According to DFT-HSE06, a vacancy of O next to a vacancy of O in ZrSiO4 in I41/amd (charge +1, spin 1/2, about C2v symmetry, nucleus: O with 1 Si at 1.65 Å and 2 Zr at 2.15 to 2.29 Å, 1.65 Å from the atom with the most spin, mean of 2 alike) has a ¹⁷O HFC principal value Aii (lowest in magnitude) of 2.33 MHz, an intermediate-magnitude principal value of the ¹⁷O hyperfine tensor of 2.90 MHz, a ¹⁷O principal hyperfine coupling constant (largest in magnitude) of -11.2 MHz and a core-polarization contribution to the ¹⁷O isotropic hyperfine coupling constant of 3.50 MHz.
At the DFT-HSE06 level, Os on Al's site in alpha-Al2O3 in R-3c (charge +1, spin 1, about C1 symmetry, nucleus: O with 3 Al at 1.85 to 2.00 Å and 1 Os at 1.98 Å, 1.98 Å from the atom with the most spin) (remark: not fully relaxed) shows a ¹⁷O HFC principal value Aii (lowest in magnitude) of 2.48 MHz, an intermediate-magnitude principal value of the ¹⁷O hyperfine tensor of 4.11 MHz, a ¹⁷O principal hyperfine coupling constant (largest in magnitude) of -13.8 MHz and a core-polarization contribution to the ¹⁷O isotropic hyperfine coupling constant of 3.68 MHz.
At the DFT-HSE06 level, the Sn–Y complex (Sn_Hf–Y_Hf) in monoclinic HfO2 in P21/c, No. 14 (charge 0, spin 1/2, about C1 symmetry, nucleus: O with 1 Sn at 2.01 Å, 1 Hf at 2.10 Å, 1 O at 2.23 Å and 1 Y at 2.39 Å, 2.23 Å from the atom with the most spin) shows a ¹⁷O HFC principal value Aii (lowest in magnitude) of 16.0 MHz, an intermediate-magnitude principal value of the ¹⁷O hyperfine tensor of 16.6 MHz, a ¹⁷O principal hyperfine coupling constant (largest in magnitude) of -158 MHz and a core-polarization contribution to the ¹⁷O isotropic hyperfine coupling constant of 50.0 MHz.
At the DFT-HSE06 level, an Os substitutional on Zn (Os_Zn) in ZnO (charge +3, spin 1/2, about Cs symmetry, nucleus: O with 1 Os at 2.02 Å and 3 Zn at 2.06 to 2.08 Å, 2.02 Å from the atom with the most spin) shows a ¹⁷O HFC principal value Aii (lowest in magnitude) of 4.61 MHz, an intermediate-magnitude principal value of the ¹⁷O hyperfine tensor of 6.34 MHz, a ¹⁷O principal hyperfine coupling constant (largest in magnitude) of -23.4 MHz and a core-polarization contribution to the ¹⁷O isotropic hyperfine coupling constant of 6.48 MHz.
According to DFT-HSE06, the W–H complex (W_Hf–H_i) in ZrHfO4 in Pc, No. 7 (polar orthorhombic phase, Hf and Zr in alternate (001) planes, charge -1, spin 1, about C1 symmetry, nucleus: O with 2 Zr at 2.01 to 2.14 Å, 1 W at 2.05 Å and 1 H at 2.30 Å, 2.05 Å from the atom with the most spin) has a ¹⁷O HFC principal value Aii (lowest in magnitude) of 1.78 MHz, an intermediate-magnitude principal value of the ¹⁷O hyperfine tensor of -8.04 MHz, a ¹⁷O principal hyperfine coupling constant (largest in magnitude) of -9.25 MHz and a core-polarization contribution to the ¹⁷O isotropic hyperfine coupling constant of 3.32 MHz.
According to DFT-HSE06, the N–N complex (N_O–N_O) in baddeleyite (ZrO2) (charge -1, spin 1/2, on the O site with 4 Zr at a mean 2.21 Å and the O site with 4 Zr at a mean 2.21 Å, about Ci symmetry, nucleus: O with 3 Zr at 2.04 to 2.13 Å, 2.97 Å from the atom with the most spin, mean of 2 alike) (remark: this charge is never the stable one) has a ¹⁷O HFC principal value Aii (lowest in magnitude) of -1.82 MHz, an intermediate-magnitude principal value of the ¹⁷O hyperfine tensor of -2.03 MHz, a ¹⁷O principal hyperfine coupling constant (largest in magnitude) of -5.71 MHz and a core-polarization contribution to the ¹⁷O isotropic hyperfine coupling constant of 0.86 MHz.
According to DFT-HSE06, C on O's site next to a vacancy of O in β-Ga2O3 in C2/m (charge -1, spin 1/2, on the O site with 3 Ga at a mean 1.91 Å and the O site with 4 Ga at a mean 2.01 Å, about Cs symmetry, nucleus: O with 3 Ga at 1.89 to 1.93 Å, 7.4 Å from the atom with the most spin) (remark: this charge is never the stable one) has a ¹⁷O HFC principal value Aii (lowest in magnitude) of -2.89 MHz, an intermediate-magnitude principal value of the ¹⁷O hyperfine tensor of -2.92 MHz, a ¹⁷O principal hyperfine coupling constant (largest in magnitude) of -4.74 MHz and a core-polarization contribution to the ¹⁷O isotropic hyperfine coupling constant of 0.47 MHz.
According to DFT-HSE06, the Hf–S complex (Hf_Si–S_O) in alpha-quartz SiO2 (charge +3, spin 1/2, about C1 symmetry, nucleus: O with 2 Si at 1.59 to 1.64 Å, 3.01 Å from the atom with the most spin) has a ¹⁷O HFC principal value Aii (lowest in magnitude) of -3.97 MHz, an intermediate-magnitude principal value of the ¹⁷O hyperfine tensor of -4.14 MHz, a ¹⁷O principal hyperfine coupling constant (largest in magnitude) of -9.59 MHz and a core-polarization contribution to the ¹⁷O isotropic hyperfine coupling constant of 1.12 MHz.
According to DFT-HSE06, Ca on Y's site next to a vacancy of O in cubic Y2O3 in Ia-3 (charge 0, spin 1/2, on the Y site with 6 O at a mean 2.28 Å, about C1 symmetry, nucleus: O with 4 Y at 2.22 to 2.36 Å, 2.22 Å from the atom with the most spin) has a ¹⁷O HFC principal value Aii (lowest in magnitude) of -8.34 MHz, an intermediate-magnitude principal value of the ¹⁷O hyperfine tensor of -8.78 MHz, a ¹⁷O principal hyperfine coupling constant (largest in magnitude) of -17.2 MHz and a core-polarization contribution to the ¹⁷O isotropic hyperfine coupling constant of 2.05 MHz.
According to DFT-HSE06, the Al–F complex (Al_Ti–F_O) in rutile (TiO2) (charge +1, spin 1/2, about C1 symmetry, nucleus: O with 3 Ti at 1.93 to 1.98 Å, 2.74 Å from the atom with the most spin, mean of 2 alike) has a ¹⁷O HFC principal value Aii (lowest in magnitude) of 0.10 MHz, an intermediate-magnitude principal value of the ¹⁷O hyperfine tensor of 0.16 MHz, a ¹⁷O principal hyperfine coupling constant (largest in magnitude) of -9.62 MHz and a core-polarization contribution to the ¹⁷O isotropic hyperfine coupling constant of 2.55 MHz.
At the DFT-HSE06 level, a Mn substitutional on Hf (Mn_Hf) in HfSiO4 in I41/amd, No. 141 (charge +2, spin 5/2, about Cs symmetry, nucleus: O with 1 Si at 1.72 Å and 1 Mn at 2.07 Å, 2.07 Å from the atom with the most spin) shows a ¹⁷O HFC principal value Aii (lowest in magnitude) of -8.65 MHz, an intermediate-magnitude principal value of the ¹⁷O hyperfine tensor of -32.1 MHz, a ¹⁷O principal hyperfine coupling constant (largest in magnitude) of -45.3 MHz and a core-polarization contribution to the ¹⁷O isotropic hyperfine coupling constant of 17.2 MHz.